Mg2ZnNiO4 (Pm) / DFT-PBEsol (remark: doubtful: the cell and its end members may not have kept one structure) / excess enthalpy over a mechanical mixture of P3m1 MgZnO2 and P3m1 MgNiO2: 62.45 meV/atom